crystal  symmetry  theory  atomic volume [Å³/atom]
TaNbRu2Ir4  Pmm2  MACE-MPA-0 (machine-learned potential)  15.1
Ti5ZrHfSc  No. 38  MACE-MPA-0 (machine-learned potential)  19.2